Computed values

* TaZrHfO6 in No. 156, +2.25% [11-20]/[0001] shear strain: GGA-PBE mean nearest-neighbour distance 2.171 Å, minimum distance from Hf to its nearest neighbors 2.180 Å, longest Hf bond length in the first coordination shell 2.212 Å
* ordered TaW1.5Mo0.5C3 in No. 8: WC (remark: doubtful: it includes the strain energy of another functional's geometry) E_form -0.27 eV atom⁻¹
* MnPtNiIn in F-43m: GGA-PBEsol D(E) averaged from about 0.2 eV below to about 0.2 eV above E_F 0.590 states/eV per atom, ⟨v_F⟩ 5.407 10⁵ m/s, spin polarization P close to the Fermi level -28.62 %, largest atomic spin magnetic moment 3.560 μB
* ordered AlP0.5Sb0.5 in No. 123: r²SCAN volume per atom 20.0 Å³ per atom
* SnMn3 in No. 194, nonmagnetic calculation: GGA-PBEsol D(E) averaged from about 0.2 eV below to about 0.2 eV above E_F 2.456 states/eV per atom, energy referenced to the solution from a ferromagnetic initial guess 206.9 meV per Mn atom
* PtZrS2Se2 in No. 10: r2SCAN+D3(BJ)-ATM E_form -1.03 eV atom⁻¹
* TaScO4 in No. 109: HSE theoretical min. direct gap 5.042 eV
* ordered Si0.5Sn0.5 in No. 164: GGA-PBE volume per atom 27.6 Å³ per atom
* NbVO4 in No. 65: revPBE (remark: doubtful: it includes the strain energy of another functional's geometry) E_form -2.29 eV atom⁻¹
* Pd3CoSi4 in No. 99: GGA-PBE D(E) averaged from about 0.2 eV below to about 0.2 eV above E_F 0.241 states/eV per atom
* Zn2NBr, 2D form, -2% in-plane biaxial strain: GGA-PBE (remark: doubtful) ionization potential (IP) 4.01 eV
* Sn2Cu9Au in No. 156: SevenNet-l3i5 (machine-learned potential) (remark: without LO-TO splitting) highest-frequency Γ mode without LO–TO splitting 267 cm^-1